the gas-phase dissociation Co(OAc)3⁻ → Co(OAc)2⁻ (rearranged) + OAc by ωB97M-V//ωB97X-D3(BJ) (remark: not checked against measurements) => energy of dissociation at 0 K 4.38 eV
aluminium nitride in P6_3mc, (10-10) cleavage through a layer of substitutional Ca on Al sites, wurtzite-type, 1 Ca per 4 planar primitive cells (1.62 at./nm²), electrically neutral cell, fracture through the 1.79 Å gap between atomic planes, Al and N in the outermost layer of each face by r²SCAN (remark: not checked against measurements) => change in the work of rigid separation from the pure host value, per calcium atom -2.32 eV, critical cleavage stress σ_c for rigid separation 40.4 GPa, relative change in maximum cleavage stress compared with the pristine crystal -9.2 %
clean Ru(0001), band of the W-F stretch of F bonded to Ru and W (mixed with the skeletal bend at W bonded to five F and three Ru; the lower in wavenumber of 2 such; one mode per cell) at the reacting site before the step WF5* → WF4* + F* (earlier: WF6 dissociates at its bond to F), supercell cross-section 1.0 nm² by rev-vdW-DF2 (remark: such values missed their lab check in r2SCAN+rVV10) => ω_harm 356 cm-1
dried amorphous SiO2, with strained, exposed Si and 1.4 free OH per nm², reaction O-H* + WF6 → O-WF5* + HF (first ligand exchange), 1.45 nm² cell by HSE06-D3(BJ)//r²SCAN+rVV10 (remark: one patch of a glass that a learned potential made) => vacuum-aligned lowest empty level of the slab after reaction and purge of any gaseous product -4.66 eV
rupture of the Si-N bond of Si(NH2)(OH)2-NH2 (cluster model of silicon nitride) in aqueous solution by the anion HO2⁻ with its O-O bond kept, 3 added explicit waters, c(etchant) = 1 mol/L, along the associative path by B3LYP-D4/C-PCM (remark: this method missed its lab check; ωB97M-V's Si-N barriers are far below those from measured etch rates) => Gibbs free energy rise ΔG (25 °C, between the two barrier-defining points of ωB97M-V) 44.2 kJ/mol
layered hexagonal (held flat) AlN with In on 8.33% of the cation sites and La on 8.33% of the cation sites, stress-free, one quasi-random Al40In4La4N48 cell by r²SCAN+rVV10 (remark: not checked against measurements) => unit-cell edge length a 3.393 Å, c-axis lattice constant 4.434 Å
diamond-cubic Ge in Fd-3m, C on Ge's site next to interstitial O, at the measured lattice, charge 0, Cs symmetry, local vibrational mode: the 3rd highest of 5 by RPBE => harmonic wavenumber for a supercell of 64 lattice sites with single-k-point sampling 520 cm-1
the reaction N2H4* → 2 NH2* on Mo(110) precovered with 1.1 PhMe per nm², 1.75 nm² cell by rev-vdW-DF2 (remark: this method missed its lab check on clean surfaces' barriers) => intrinsic activation energy of the surface step, from the adsorbed reactant 0.27 eV, E_a of the reverse step, with the products adsorbed apart as the reference 2.97 eV
amorphous indium-zinc oxide (2:1 In:Zn), O atom (bonded to 3 In and 1 Zn; 2.80 Å from the defect) at interstitial H (charge +1; as a hydroxyl; nearest metals Zn at 2.4 Å, Zn at 2.5 Å, Zn at 2.5 Å, In at 2.8 Å and Zn at 2.9 Å) by r²SCAN (remark: not checked against measurements; a learned potential made the glass; without the cell's charged background, about 0.2 eV higher per unit of positive charge; with the core hole its sign may differ) => O 1s binding energy shift in the initial-state approximation, relative to the O mean in the pristine film 0.29 eV, initial-state ΔBE(O 1s) vs. the same atom without the defect 0.02 eV
amorphous indium-zinc oxide (1:1 In:Zn), O atom (bonded to 1 In and 3 Zn; 3.33 Å from the defect) at an O vacancy (charge 0; the missing O was bonded to 1 In and 2 Zn; nearest metals Zn at 1.4 Å, Zn at 1.7 Å, In at 1.9 Å, Zn at 3.4 Å and Zn at 3.5 Å) by HSE06 on r²SCAN geometries (remark: such values missed their lab check; a learned potential made the glass; the sign means little, as η is near 1) => electric quadrupole coupling constant C_Q of the O-17 nucleus 2.82 MHz
hydroxylated Al2O3(0001) of the α phase, with 15.3 bridging OH groups per nm², reaction O-H* + O-Zr(OH)3* → (O)2Zr(OH)2* + H2O (condensation; following O-H* + ZrCl4 → O-ZrCl3* + HCl and then O-ZrCl3* + H2O → O-ZrCl2(OH)* + HCl and then O-ZrCl2(OH)* + H2O → O-ZrCl(OH)2* + HCl and then O-ZrCl(OH)2* + H2O → O-Zr(OH)3* + HCl; the grafted Zr is bonded to one O and two OH of the surface), slab area 1.37 nm² per cell by transition-state theory on RPBE//r²SCAN+rVV10 (remark: not checked against measurements; the products lie above the transition state) => log_10 of the elementary rate constant k in s⁻¹ for passage over the barrier at T = 100 °C 4.4, log_10 of the elementary rate constant k in s⁻¹ for passage over the barrier at T = 200 °C 6.3, log_10 of the elementary rate constant k in s⁻¹ for passage over the barrier at T = 300 °C 7.5, log_10 of the elementary rate constant k in s⁻¹ for passage over the barrier at T = 400 °C 8.4
β-Ga2O3 in C2/m, Pb on Ga's site, on the Ga site with 6 O neighbours at a mean 2.00 Å, net spin 0 μB at charge +1 and 1 μB at charge 0 by r²SCAN + one-dimensional multiphonon theory with HSE06 coupling (remark: one charge is never the lowest (negative U); the host also self-traps holes; other routes probably dominate; such values missed their lab check badly, and real capture can be far faster) => direct nonradiative multiphonon hole capture cross section at T = 300 K, initial charge state 0 1e-23 cm²